Formula & Space group & System & Functional & Remark & Result \\
\hline
gas-phase dissociation PtMe2(PMe3)⁺ → PtMe2 + PMe3⁺ & - & - & ωB97M-V//ωB97X-D3(BJ) & not checked against measurements & dissociation energy at 0 K 2.42 eV \\
2×1-reconstructed Si(001) with all other surface sites terminated by H & - & reaction Ga(CH3)2* + H* → GaCH3* + CH4(g) (elimination from an adsorbed fragment; the group's CH3 leaves with the other site's H, and its Ga atom bonds to that site) at the two atoms of one dimer (Si-Ga(CH3)2 and Si-H), in-plane supercell area of 2.36 nm² & transition-state theory on HSE06-D3(BJ)//r2SCAN+rVV10 with a CCSD(T) cluster correction & not checked against measurements & common logarithm of the barrier-crossing rate coefficient in s⁻¹ at 400 °C -3.9; common logarithm of the barrier-crossing rate coefficient in s⁻¹ at 600 °C -0.1; common logarithm of the barrier-crossing rate coefficient in s⁻¹ at 800 °C 2.3; common logarithm of the barrier-crossing rate coefficient in s⁻¹ at 1000 °C 4.0 \\
Te diffusion along the Σ11 (113)[1-10] symmetric tilt grain boundary in fcc Rh & - & - & GGA-PBEsol & the same calculation in r2SCAN missed its lab check & ΔE for moving the solute from its most stable bulk Rh site to the segregation site (negative = downhill) -0.50 eV \\
the reaction AlCl3* → AlCl2* + Cl* on Al-terminated Al3Ta(110) precovered with 15.1 F per nm² & - & 1.4 nm² cell & optB88-vdW//rev-vdW-DF2 & the same calculation in rev-vdW-DF2 missed its lab check on clean surfaces' barriers; the surface itself rearranges; counts from the reactant's rearranged layer; the search may have missed a lower arrangement of the layer; may include a further rebuilding of the surface; it binds differently on the clean surface & ΔE_TS relative to the clean surface (gas-phase reference for both) 0.28 eV \\
α-quartz GeO2 & P3121 & P on Ge's site next to Y on Ge's site, charge 0, C1 symmetry, local vibrational mode: the 3rd highest of 9, mainly a stretch of O-P & HSE06 at r2SCAN's lattice & its lab check passed, but had no case like this; may lie within the host's longitudinal optical band & wave number within the harmonic approximation 1065 1/cm \\
ZnF2(110) slab & - & ligand transfer F* + AlCl3 → Cl* + AlFCl2, which hands Cl to a top Zn atom (originally bonded to 5 F), surface area of 1.65 nm² per cell & HSE06-D3(BJ)//r2SCAN+rVV10 & not checked against measurements & energy of the most strongly bound state found relative to the separated reactants -3.28 eV; reaction energy from the most strongly bound state found to the separated products 2.83 eV \\
one sulfur atom on free-standing monolayer hexagonal BN with a 21.8° tilt boundary made of pentagons and heptagons, with B–B bonds & - & saddle-point configuration for permeation, upper denotes one of the optimized defect's two different faces & r2SCAN+rVV10 & bonds of the sheet break open & out-of-plane height above the sheet mid-plane 0.22 angstrom; Bader charge q on the S atom -1.36 e; μ_S (PAW sphere) 0.00 μB; minimum interatomic distance d_min between guest sulfur and the sheet's boron 1.80 angstrom; displacement of the most displaced sheet atom 2.36 angstrom; energy penalty for distortion of the host sheet 8.51 eV \\
sinoite (Si2N2O) & - & substitutional nickel impurity at the silicon site (NiSi), charge -2, spin 1, about C1 symmetry, nucleus: Si with 1 O at 1.65 Å and 3 N at 1.65 to 1.76 Å, 2.99 Å from the atom with the most spin & DD-PBE0 on HSE06 geometries & the isotropic part lacks core polarization & ²⁹Si isotropic hf coupling (A_xx + A_yy + A_zz)/3 2.74 MHz; anisotropic ²⁹Si hyperfine constant b (A∥ = a + 2b) -0.45 MHz \\
P diffusion along the coincidence interface of Ru(0001) with O-terminated α-quartz SiO2(0001) & - & matched at 13:4 surface cells, rotated by 13.9°, SiO2 strained by -0.9% and -0.9% & r²SCAN & this method missed its lab check; an idealized interface & P–V pair migration energy along [2-1-10] (Ru sites) 2.58 eV; P–V pair migration energy along [01-10] (Ru sites) 2.58 eV; diffusion barrier of the P interstitial or interstitialcy along [2-1-10] 2.67 eV; diffusion barrier of the P interstitial or interstitialcy along [01-10] 2.67 eV \\
distorted form of the adsorbate-free c-TaN(100) surface & - & Cl atom (bonded to Ti, and to Ta of the surface; one of 4 alike) of intact adsorbed TiCl4, at a coverage of 0.65/nm² & RPBE ΔSCF on r2SCAN+rVV10 geometries & not checked against measurements; the thin slab distorts; the surface is metastable, as it has a lower form; the slab is probably too thin, so it may be 0.4 eV off & Cl 2p3/2 BE shift (after adding the work function of the surface without adsorbates, reference: Cl attached to Ti in TiCl4 vapor) -3.31 eV \\
the aqueous cleavage of the Ge-Ge bond of Ge(OH)3-GeH3 (a cluster model of germanium) by HF2⁻ with NH4⁺ & - & 3 further explicit waters, etchant at 1 mol/L, its parts already together, an alternative to the lowest path found, direct path with no adduct & PBE0-D3(BJ)/SMD//B3LYP-D4 & this method missed its lab check; ωB97M-V's barriers for Ge and SiGe are far above those from measured etch rates & overall free-energy barrier ΔG‡ (25 °C, largest climb from the reactants or any earlier minimum) 146.2 kJ/mol \\
(101) surface of α-cristobalite SiO2 with 4.9 Q³ silanols/nm² & - & gain peak (mostly the O-H stretch of hydrogen-bonded OH bonded to Si) in the infrared difference spectrum (after less before, reacting groups only, field normal to the surface, 20 cm-1 line width) of the step O-SiMe3* + MoO2Cl2 → O-MoO2Cl* + SiMe3Cl (earlier: SiMe3(NMe2) binds at O-H and loses NMe2 as HNMe2), in-plane cell area of 1.6 nm² & r2SCAN+rVV10 & such values missed their lab check in r2SCAN+rVV10; the product may have lower forms & wave number (harmonic) 3563 1/cm \\
3C-SiC & - & carbon–hydrogen defect pair (C_Si–H_i), 3C, Q = +1 e, C3v geometry & RPBE at r2SCAN's lattice & - & d_min(H–C) at the defect (90-atom host supercell, 1 k-point) 1.094 angstrom; mean C–C distance (defect C to 3 neighbours, 90-site cell, 1 k-point) 1.538 angstrom \\
wurtzite GaN & - & boron–beryllium defect pair (B_Ga–Be_i), charge 0, C1 but nearly Cs symmetry, local vibrational mode: the highest of 13, mainly a stretch of N-B & RPBE at r2SCAN's lattice & - & wave number within the harmonic approximation 1180 1/cm \\
RuO2 & P4_2/mnm & phosphorus in an interstitial position (P_i), ground-state interstitial configuration, 3 O nearest neighbours of P, Ru host atoms displaced from ideal positions, PH3 source with H2 by-product & RPBE on rescaled r2SCAN geometries & not checked against measurements; run without spin, though r2SCAN would give the crystal moments & solution energy without ZPE correction 0.33 eV; ΔE_sol (with r2SCAN ZPE correction) 0.22 eV \\
amorphous oxide with a metal composition of In:Ga:Zn = 2:1:3 & - & O atom (bonded to 1 In and 4 Zn; to 4 Zn without the defect; 3.24 Å from the defect) at interstitial H (charge +1; as a hydroxyl; nearest metals Zn at 2.4 Å, Zn at 2.5 Å, In at 2.5 Å, Ga at 2.7 Å and In at 2.7 Å) & LAK on r2SCAN geometries & such values missed their lab check; a learned potential made the glass; includes a lasting rearrangement of the glass; the sign means little, as η is near 1 & electric quadrupole coupling constant C_Q of the O-17 nucleus 2.62 MHz \\